At the HSE06 level, Te on Ge's site in diamond-cubic Ge (Fd-3m) (charge +1, 1 unpaired electron) (remark: from a small supercell, whose images affect the defect strongly) shows a distance from Te to Ge (the nearest Ge) of 2.70 Å, a stretching force constant between Te and Ge (the nearest Ge) of 4.6 eV/Å², a distance from Te to Ge (the 2nd to 4th nearest Ge) of 2.71 Å and a stretching force constant between Te and Ge (the 2nd to 4th nearest Ge) of 3.6 eV/Å².